First-principles data

crystal  theory  remark  conduction band offset (Al$_{0.5}$Zn$_{0.5}$O$_{0.91}$N$_{0.23}$ relative to GaN) [eV]
a-Al$_{0.5}$Zn$_{0.5}$O$_{0.91}$N$_{0.23}$/GaN  r2SCAN with hybrid band edges  a learned potential made the glass; this method failed a lab check: barrier for electrons  0.637